Task: estimate the r²SCAN+U result for Na6Cu9(PO4)8 (space group P-1).
Answer: crystallographic density Dx 3.90 g cm⁻³ and E_hull (compound itself excluded from the hull) -6 meV per atom

Q: What does r2SCAN meta-GGA give for Mg3Al (space group I4/mmm) (spin-unpolarized)?
A: The crystallographic density Dx is 2.02 g cm⁻³, the atomization energy per atom is 2.16 eV per atom and the total density of states (TDOS) at EF is 0.381 per eV per atom.

Q: What does r²SCAN+rVV10 give for Tl2BaTe2 (space group R-3m)?
A: The crystallographic density Dx is 6.97 g cm⁻³, the E_hull (compound itself excluded from the hull) is 19 meV per atom and the atomization energy per atom is 3.42 eV per atom.

Task: estimate the r²SCAN+rVV10 result for Dy2CuGe4O12 (space group P-1).
Answer: crystallographic density Dx 5.87 g cm⁻³ and E_hull (compound itself excluded from the hull) 54 meV per atom

Q: What does r2SCAN meta-GGA give for MgGa2GeN4 (space group I-42m)?
A: The crystallographic density Dx is 5.25 g cm⁻³, the E_hull (compound itself excluded from the hull) is 23 meV per atom and the atomization energy per atom is 4.45 eV per atom.

Task: estimate the r2SCAN meta-GGA result for Ca3MgFe2(CO3)6 (space group P-3).
Answer: crystallographic density Dx 3.16 g cm⁻³, E_hull (compound itself excluded from the hull) 9 meV per atom and atomization energy per atom 5.87 eV per atom

Task: estimate the r²SCAN+rVV10 result for CaPdBi2 (space group P4/nmm).
Answer: crystallographic density Dx 9.10 g cm⁻³, E_hull (compound itself excluded from the hull) 23 meV per atom, atomization energy per atom 3.54 eV per atom and total density of states (TDOS) at EF 0.43 per eV per atom

Q: What does r2SCAN meta-GGA give for MgCoGa (space group Cmcm)?
A: The crystallographic density Dx is 5.80 g cm⁻³, the E_hull (compound itself excluded from the hull) is -28 meV per atom, the atomization energy per atom is 3.30 eV per atom and the total density of states (TDOS) at EF is 0.37 per eV per atom.

Q: What does r2SCAN meta-GGA give for BeGeP2 (space group I-42d)?
A: The crystallographic density Dx is 3.41 g cm⁻³, the E_hull (compound itself excluded from the hull) is -41 meV per atom and the atomization energy per atom is 3.95 eV per atom.

Q: What does r2SCAN meta-GGA give for Mg3PtAg2 (space group P-3m1)?
A: The crystallographic density Dx is 7.85 g cm⁻³, the E_hull (compound itself excluded from the hull) is 5 meV per atom, the atomization energy per atom is 3.21 eV per atom and the total density of states (TDOS) at EF is 0.30 per eV per atom.

Q: What does r2SCAN meta-GGA give for CsCl-type CaPd?
A: The crystallographic density Dx is 5.66 g cm⁻³, the E_hull (compound itself excluded from the hull) is 10 meV per atom, the atomization energy per atom is 3.76 eV per atom and the total density of states (TDOS) at EF is 0.32 per eV per atom.

Task: estimate the r²SCAN+rVV10 result for CsK2PrSb2O6 (space group P-3).
Answer: crystallographic density Dx 4.52 g cm⁻³

Task: estimate the r²SCAN+U result for HfVO4 (space group C2/m).
Answer: crystallographic density Dx 6.25 g cm⁻³ and E_hull (compound itself excluded from the hull) 48 meV per atom

Task: estimate the r2SCAN meta-GGA result for V2Ru3In (space group P4/mmm).
Answer: crystallographic density Dx 9.95 g cm⁻³, E_hull (compound itself excluded from the hull) -11 meV per atom, atomization energy per atom 5.41 eV per atom and total density of states (TDOS) at EF 0.76 per eV per atom

Task: estimate the r2SCAN meta-GGA result for TbSc2 (space group R-3m).
Answer: crystallographic density Dx 5.06 g cm⁻³ and total density of states (TDOS) at EF 0.83 per eV per atom

Q: What does r2SCAN meta-GGA give for Ba2SrWO6 (space group C2/m)?
A: The crystallographic density Dx is 6.73 g cm⁻³, the E_hull (compound itself excluded from the hull) is -37 meV per atom and the atomization energy per atom is 6.08 eV per atom.

Q: What does r2SCAN meta-GGA give for Ti2Cr4Si5 (space group Ibam)?
A: The crystallographic density Dx is 5.28 g cm⁻³, the E_hull (compound itself excluded from the hull) is -42 meV per atom, the atomization energy per atom is 4.72 eV per atom and the total density of states (TDOS) at EF is 0.56 per eV per atom.

Q: What does r2SCAN meta-GGA give for TaNbO4 (space group C2/m)?
A: The crystallographic density Dx is 8.07 g cm⁻³, the E_hull (compound itself excluded from the hull) is 13 meV per atom and the atomization energy per atom is 7.16 eV per atom.

Q: What does r²SCAN+rVV10 give for CuBeGaSe3 (space group Cm)?
A: The crystallographic density Dx is 5.26 g cm⁻³, the E_hull (compound itself excluded from the hull) is 25 meV per atom and the atomization energy per atom is 3.86 eV per atom.

Task: estimate the r²SCAN+rVV10 result for tantalum monosulfide (space group R-3m).
Answer: crystallographic density Dx 9.29 g cm⁻³, E_hull (compound itself excluded from the hull) 125 meV per atom, atomization energy per atom 6.65 eV per atom and total density of states (TDOS) at EF 0.25 per eV per atom
As measured, TaS (phase not stated) has a density of 9.2 g/cm³.

Task: estimate the DFT (PBEsol) result for Ti3IrN (space group Cmcm).
Answer: crystallographic density Dx 8.84 g cm⁻³, E_hull (compound itself excluded from the hull) -13 meV per atom and total density of states (TDOS) at EF 0.44 per eV per atom

Q: What does r2SCAN meta-GGA give for BiRu2O6 (space group P-31m)?
A: The crystallographic density Dx is 7.31 g cm⁻³, the E_hull (compound itself excluded from the hull) is 28 meV per atom and the atomization energy per atom is 4.71 eV per atom.

Q: What does r²SCAN+rVV10 give for Hg3BeTe4 (space group I-42m)?
A: The crystallographic density Dx is 7.50 g cm⁻³, the E_hull (compound itself excluded from the hull) is 14 meV per atom and the atomization energy per atom is 2.24 eV per atom.

Q: What does r2SCAN meta-GGA give for CaCuO2 (space group P4/mmm)?
A: The crystallographic density Dx is 4.84 g cm⁻³, the E_hull (compound itself excluded from the hull) is 8 meV per atom and the atomization energy per atom is 4.92 eV per atom.

Q: What does r2SCAN meta-GGA give for Ga4As3N (space group P-43m)?
A: The crystallographic density Dx is 5.54 g cm⁻³, the E_hull (compound itself excluded from the hull) is 221 meV per atom, the atomization energy per atom is 3.38 eV per atom and the total density of states (TDOS) at EF is 0.05 per eV per atom.

Task: estimate the r2SCAN meta-GGA result for MgPtO3 (space group R-3).
Answer: crystallographic density Dx 8.25 g cm⁻³, E_hull (compound itself excluded from the hull) 18 meV per atom and atomization energy per atom 4.76 eV per atom

Q: What does r2SCAN meta-GGA give for Nd2Fe17N3 (space group R-3m)?
A: The crystallographic density Dx is 7.57 g cm⁻³, the E_hull (compound itself excluded from the hull) is 92 meV per atom and the total density of states (TDOS) at EF is 0.36 per eV per atom.

Q: What does r²SCAN+rVV10 give for RaSbO2Br (space group Cmcm)?
A: The crystallographic density Dx is 6.58 g cm⁻³, the E_hull (compound itself excluded from the hull) is -56 meV per atom and the atomization energy per atom is 4.52 eV per atom.

Task: estimate the r2SCAN meta-GGA result for TaFePd6 (space group P4/mmm).
Answer: crystallographic density Dx 12.24 g cm⁻³, E_hull (compound itself excluded from the hull) 28 meV per atom, atomization energy per atom 4.97 eV per atom and total density of states (TDOS) at EF 0.34 per eV per atom

Task: estimate the r²SCAN+U result for YTi2O5 (space group Pmn2_1).
Answer: crystallographic density Dx 4.30 g cm⁻³ and E_hull (compound itself excluded from the hull) 71 meV per atom

Q: What does r²SCAN+rVV10 give for CaAl2Si2-type BaCd2As2?
A: The crystallographic density Dx is 6.25 g cm⁻³, the E_hull (compound itself excluded from the hull) is -87 meV per atom and the atomization energy per atom is 3.00 eV per atom.

Q: What does r2SCAN meta-GGA give for NbVCo (space group Amm2)?
A: The crystallographic density Dx is 8.06 g cm⁻³, the E_hull (compound itself excluded from the hull) is 21 meV per atom, the atomization energy per atom is 5.39 eV per atom and the total density of states (TDOS) at EF is 0.86 per eV per atom.